PBEsol+DMFT predicts that tetragonal Re-Ni compound Re$_5$Ni [P4/mmm, no. 123] (in the unit cell of Mn$_5$Ni) has a largest lasting moment of a d shell in the paramagnet of 0.033 μB, a largest instantaneous moment of a d shell of 1.004 μB and a mass enhancement of the quasiparticles of 1.026.